compound; symmetry; theory; result
SrAuIn4; No. 51; DFT (r2SCAN); "imaginary part of the dielectric constant due to interband transitions at 0.5 eV 102; imaginary part of the dielectric constant due to interband transitions at 0.75 eV 75; imaginary part of the dielectric constant due to interband transitions at 1 eV 51; imaginary part of the dielectric constant due to interband transitions at 1.25 eV 38; imaginary part of the dielectric constant due to interband transitions at 1.5 eV 33; imaginary part of the dielectric constant due to interband transitions at 2 eV 26"
Rb2LaYSe4; No. 10; r2SCAN+rVV10; V/N 32 Å³/atom